Computed values

Compound, Case, Theory, Remark, Arrhenius activation energy of molecular desorption (250 °C) [eV], Log10 of the rate constant of molecular desorption in s⁻¹ (150 °C), Log10 of the rate constant of molecular desorption in s⁻¹ (250 °C), Log10 of the rate constant of molecular desorption in s⁻¹ (350 °C), Log10 of the rate constant of molecular desorption in s⁻¹ (450 °C)
"methyl-terminated amorphous SiO2 with residual OH (2.8 Si-CH3 and 1.4 OH per nm²), a model of SiOCH", "NH3 adsorbed on a full inhibitor layer of (dimethylamino)trimethylsilane (bound by SiMe3(NMe2) + H* → SiC3H9* + C2H7N; 0.7 per nm²), 1.45 nm² surface unit cell", transition-state theory on HSE06-D3(BJ)//r2SCAN+rVV10, r2SCAN+rVV10 missed its lab check on layers' densities and losses; one patch of a glass that a learned potential made; the slab may have a lower form, 0.25, 11.0, 11.6, 12.0, 12.2
non-crystalline Si3N4 with 4.3 surface NH2 and 4.3 surface NH per square nanometer, "benzoic acid adsorbed, 1.16 nm² surface unit cell", transition-state theory on optB88-vdW//r2SCAN+rVV10, not checked against measurements; one patch of a glass that a learned potential made; the slab has a lower form, 1.22, 3.7, 6.5, 8.4, 9.7